Calculated properties

Crystal & Symmetry & Method & Result \\
\hline
Bi1 Ni2 Y6 & Immm, no. 71 & DFT-r2SCAN & interband ε2 (0.5 eV) 69; interband ε2 (0.75 eV) 44; interband ε2 (1 eV) 34; interband ε2 (1.25 eV) 23; interband ε2 (1.5 eV) 19; interband ε2 (2 eV) 14 \\
Al7 Ga4 Zn1 & P-3m1, no. 164 & DFT-r2SCAN & interband ε2 (3 eV) 6.0; interband ε2 (5 eV) 1.1 \\
Ag1 Ir1 Mg2 & Fm-3m, no. 225 & DFT-r2SCAN & interband ε2 (3 eV) 9.8; interband ε2 (5 eV) 3.0 \\
Al1 Ca4 Cu3 & Pmm2, no. 25 & DFT-r2SCAN & interband ε2 (0.5 eV) 83; interband ε2 (0.75 eV) 41; interband ε2 (1 eV) 24; interband ε2 (1.25 eV) 16; interband ε2 (1.5 eV) 13; interband ε2 (2 eV) 8.3 \\
PtAsSe & P213 & DFT-r2SCAN & interband ε2 (0.5 eV) 74; interband ε2 (0.75 eV) 31; interband ε2 (1 eV) 12; interband ε2 (1.25 eV) 12; interband ε2 (1.5 eV) 10; interband ε2 (2 eV) 9.3 \\
Ba1 Zn1 & Pm-3m, no. 221 & DFT-r2SCAN & interband ε2 (0.5 eV) 25; interband ε2 (0.75 eV) 24; interband ε2 (1 eV) 26; interband ε2 (1.25 eV) 17; interband ε2 (1.5 eV) 10; interband ε2 (2 eV) 14 \\
B1 La2 Pd6 Sn1 & R-3m, no. 166 & DFT-r2SCAN & interband ε2 (3 eV) 9.7; interband ε2 (5 eV) 7.9 \\
Fe1 V1 Zn2 & I4/mmm, no. 139 & DFT-r2SCAN & interband ε2 (0.5 eV) 62; interband ε2 (0.75 eV) 41; interband ε2 (1 eV) 33; interband ε2 (1.25 eV) 29; interband ε2 (1.5 eV) 25; interband ε2 (2 eV) 20 \\
HfBi2 & I4/mcm & r2SCAN+rVV10 & interband ε2 (0.5 eV) 47; interband ε2 (0.75 eV) 41; interband ε2 (1 eV) 34; interband ε2 (1.25 eV) 36; interband ε2 (1.5 eV) 29; interband ε2 (2 eV) 30 \\
Ti4Zn2N & Fd-3m & DFT-r2SCAN & interband ε2 (3 eV) 13; interband ε2 (5 eV) 7.5 \\
Au4 Ge1 P10 & R3m, no. 160 & DFT-r2SCAN & interband ε2 (3 eV) 15; interband ε2 (5 eV) 12 \\
BaPdP2 & Amm2 & r2SCAN+rVV10 & interband ε2 (0.5 eV) 23; interband ε2 (0.75 eV) 10; interband ε2 (1 eV) 4.1; interband ε2 (1.25 eV) 2.6; interband ε2 (1.5 eV) 3.4; interband ε2 (2 eV) 7.6 \\
Al2 Ce1 Ge2 & P-3m1, no. 164 & DFT-r2SCAN & interband ε2 (0.5 eV) 31; interband ε2 (0.75 eV) 25; interband ε2 (1 eV) 16; interband ε2 (1.25 eV) 12; interband ε2 (1.5 eV) 11; interband ε2 (2 eV) 15 \\
La12 Ni6 Sb1 & Im-3, no. 204 & DFT-r2SCAN & interband ε2 (0.5 eV) 79; interband ε2 (0.75 eV) 55; interband ε2 (1 eV) 42; interband ε2 (1.25 eV) 33; interband ε2 (1.5 eV) 24; interband ε2 (2 eV) 16 \\
Sc1 Sn5 & Cmmm, no. 65 & DFT-r2SCAN & interband ε2 (3 eV) 15; interband ε2 (5 eV) 4.0 \\
Pt4 Rh4 W1 & P1, no. 1 & DFT-r2SCAN & interband ε2 (3 eV) 19; interband ε2 (5 eV) 6.1 \\